Calculations on the reaction SiMe2Cl2 → SiC2H6Cl* + Cl* (SiMe2Cl2 = dichlorodimethylsilane) on amorphous Si3N4 with 4.3 NH2 and 4.3 NH per nm² (1.16 nm² cell) with r2SCAN+rVV10 (remark: its edge-sharing tetrahedra may be unusually reactive; one patch of a glass that a learned potential made; the slab has a lower form) yield a newly formed Si-N bond length in the product of 1.81 Å.